## single-layer SnSe2 stacked on polar single-layer Al2Se3 with the α-In2Se3 structure, 1×1/1×1 stacking, polar layer strained to match, polarization pointing toward SnSe2 on its tetrahedral side
rev-vdW-DF2 results
remark: not checked against measurements; rough, as the gap is nearly or fully closed
valence band maximum relative to the vacuum above: -5.447 eV
conduction band minimum relative to the vacuum above: -5.442 eV

## thermal ALD of Co on Co(0001) from Co(tmeda)Cl2, then Si2H6, doses: 10 Pa for 2 s then 100 Pa for 10 s, with 5 s purges, tmeda: tetramethylethylenediamine
a mean-field microkinetic model on r²SCAN+rVV10//rev-vdW-DF2 (worse than guessing on published processes) results
remark: this model missed its lab check; the model has no sink for the precursor's carbon, so any that stays limits growth; some by-products' volatility is assumed; saturation is unsure, as dense layers rebuild the surface; no growth of Co, with solid Si3N4 favoured; that may be false, as this functional puts deposition too far uphill
net Co growth per cycle (100 °C): 0.00 atoms/nm²

## 4H-SiC(0001), with one OH on each top Si atom, ordered monolayer of the silanetriol C11H26O3Si (O-H* + R-Si(OH)3 → O-Si(OH)2R* + H2O, R = undecyl), 4.88 × 10¹⁴ molecules/cm², 2 per cell
rev-vdW-DF2 results
remark: this kind of calculation missed its lab check; on the hexagonally stacked one of this polytype's two terraces; such tilts were far too large; the silanes aren't cross-linked
mean tilt of the tails from the surface normal: 32 degrees

## IrO2 [P42/mnm], interstitial Co
PBEsol on r²SCAN geometries results
remark: not checked against measurements
solution energy (against bulk Co): 2.76 eV

## bare NiAl(110), ordered monolayer of the carboxylic acid C3H6O2 (R-COOH → RCOO* + ½ H2, R = ethyl), 4.33 molecules per nm², 1 per cell
BEEF-vdW on rev-vdW-DF2 geometries results
remark: this kind of calculation missed its lab check; such changes were mostly too negative
change in work function on coating: -1.83 eV

## wurtzite gallium mononitride [P63mc], Zn_{Ga}-Zn_{Ga} associate, minimum-energy configuration at every charge state
hybrid DFT (HSE06) results
remark: not checked against measurements
transition level above valence band (0/-1): 0.33 eV
pressure coefficient of the transition level's height above the valence band (0/-1): 3 meV/GPa
pressure coefficient of the transition level's depth below the conduction band (0/-1): 35 meV/GPa

## gaseous Cr(CO)4(NCMe)⁻, doublet, rearranged, anion of: (acetonitrile)tetracarbonylchromium
ωB97X-D3(BJ) results
shortest Cr-C distance: 1.843 Å
Cr-N distance: 2.104 Å

## amorphous InGaZnO_x (In/Ga/Zn molar ratio 2/1/2), Zn atom (bonded to 4 O and 1 H; to 5 O without the defect; 1.68 Å from the defect) at interstitial H (charge -1; as H on metal; nearest metals Zn at 1.7 Å, Zn at 1.7 Å, In at 3.2 Å, In at 3.2 Å and Zn at 3.5 Å)
LAK on r²SCAN geometries results
remark: such values missed their lab check; a learned potential made the glass; usually not the lowest form at this charge
quadrupole coupling C_Q of ⁶⁷Zn: -18.4 MHz

## wurtzite ZnO with Cd on 8.33% of the cation sites, (0001) film at -2% biaxial strain, one quasi-random Zn44Cd4O48 cell
r²SCAN+rVV10 results
remark: not checked against measurements
longitudinal sound speed along c at open circuit: 6.66 km/s

## diffusion of zirconium along the Σ3 (112)[1-10] symmetrical tilt grain boundary in face-centered cubic copper
RPBE results
remark: the same calculation in r2SCAN missed its lab check
activation energy including any defect formation (along [1-10]): 0.97 eV
activation energy including any defect formation (along [11-1]): 1.49 eV
activation energy in the easiest direction minus the bulk's: -0.41 eV
activation energy in the easiest direction minus the bulk's, plus the segregation energy: -0.98 eV

## gas-phase abstraction Sc(acac)3 + H → Sc(CH3C(O)CHC(CH2)O)(acac)2 + H2, acac: acetylacetonate
r²SCAN-D4//ωB97X-D3(BJ) results
remark: the same calculation in ωB97M-V missed its lab check on activation energies
activation enthalpy at 298 K (from separated reactants, doublet path): -3.3 kJ/mol

## Si3H8 on the Si-terminated PtSi(011) surface (axes b < a < c) with a precoverage of 15.8 Si per nm², slab cell with a surface area of 1.58 nm²
r²SCAN+rVV10//rev-vdW-DF2 results
remark: the same calculation in rev-vdW-DF2 missed its lab check on clean surfaces; the search may have missed a lower arrangement of the layer
adsorption energy (negative if bound): -0.54 eV
change in adsorption energy from the clean surface (positive if weaker): -0.02 eV